Computed values

(Zn, Mo) co-doped layered hexagonal GaN with 37.5% Zn and 12.5% Mo on the cation sites, layers held flat, relaxed lattice parameters and positions (zero stress), one Ga24Zn18Mo6N48 SQS, no configurational averaging by HSE06 on r2SCAN+rVV10 geometries (remark: this method missed its lab check; a structure wasn't relaxed in its final electronic state; an electronic state is unsure; a structure has almost no gap, so the k-mesh may be too coarse) => calculated E_gap (counting any defect levels) 0.46 eV
the reactant complex of the gas-phase ligand exchange SiH2I2 + AlI3 → SiHI3 + AlHI2, singlet by ωB97M-V//ωB97X-D3(BJ) (remark: not checked against measurements) => ΔH(298 K) relative to separated reactants -40.6 kJ mol⁻¹
hydroxylated α-cristobalite SiO2(101) (single silanols, 4.9 OH/nm²), C atom (in C8H20HfN2; bonded to 2 H, N and C; C-N 1.47 Å, C-C 1.53 Å; one of 3 alike) of the adsorbed product of the step O-Hf(NEt2)3* + H → O-Hf(NEt2)2* + HNEt2 (earlier: Hf(NEt2)4 binds at O-H and loses NEt2 as HNEt2), adsorbed at an areal density of 0.61/nm² by r2SCAN on r2SCAN+rVV10 geometries (remark: the product may have lower forms) => ground-state q_Bader(C) 0.37 e, q_Bader(C) with the core hole (hole charge included) -0.72 e, extra electrons in the adsorbate's Bader volumes with the core hole relative to the ground state (overestimate of charge transfer) 0.08, full span of initial-state C 1s XPS shifts within the set of like atoms (highest − lowest) 0.12 eV
clean GaN(10-10) slab, Xe atom (bonded to 2 F) of intact adsorbed XeF2, adsorbed at an areal density of 1.01/nm² by r2SCAN on r2SCAN+rVV10 geometries (remark: at best metastable, as a reacted form is lower; less sure, as electrons probably drifted into a level that the hole pulls down) => q_Bader(Xe) with the core hole (hole charge included) 1.23 e, extra electrons in the adsorbate's Bader volumes with the core hole relative to the ground state (overestimate of charge transfer) 0.79